Task: estimate the PBEsol ΔSCF on r2SCAN+rVV10 geometries result for a surface Ga atom (bonded to 3 O, and to Zn of the adsorbate; 0.1 Å below the adsorbate-free surface's top heavy atom) beside reacted ZnEt2 (split into C2H5Zn (on Ga and O) and C2H5 (on Ga)) on clean β-Ga2O3(010) surface (surface coverage 0.73 nm⁻²) (remark: its lab check passed, but had no case like this; the surface is metastable, as it has a lower form; its calibration, in a metal, may not carry over; other products may be lower).
Answer: core-level Ga 2p3/2 binding energy (from the vacuum level of the adsorbate-free surface, calibrated to one measured line) 1123.08 eV